Computed values

SOGGA11 run on CaNi3O8Ru (#166) finished: theoretical energy gap = 0.00 eV
r²SCAN run on BaCrS2 (P4/nmm), +1.5% biaxial strain in the (001) plane finished: theoretical energy gap = 0.00 eV
GGA-PBEsol run on C2Ge2TaTi3 (#25) finished: theoretical energy gap = 0.00 eV
HSE run on Au3Co2Cu5Fe2 (#8) finished: theoretical energy gap = 0.00 eV
HSE run on In4NiPd (#123), on the lattice of PdAuIn4 finished: theoretical energy gap = 0.00 eV
evGW0@r2SCAN run on Bi4Pt4Ti3 (#121), +2% biaxial strain in the (100) plane, other dimensions held finished: theoretical energy gap = 0.53 eV
HSE run on CsCaSbCl6 (P312), +1% biaxial strain in the (0001) plane finished: theoretical energy gap = 4.44 eV
GGA-PBEsol run on CoTiV2 (#71) finished: theoretical energy gap = 0.00 eV